ZnPd2In (Fm-3m) by hybrid DFT (HSE06) → ΔH<sub>f</sub> -0.70 eV/atom